r²SCAN+rVV10 gives a top Mg atom (originally bonded to 3 O and 3 F) on fluorinated MgO(111), with 13.1 F per nm² (1.22 nm² cell) a Bader charge on Mg of 1.76 e and a shortest surface bond of the Mg atom of 1.96 Å.
r²SCAN+rVV10 predicts that Mgᵢ in tetragonal GaAlSb₂ (P4̄m2, No. 115) (alloy with ordered site occupancies) (remark: the guest may have taken a host atom's site) has a Bader charge on Mg for defect charge state q = 0 of 1.54 e.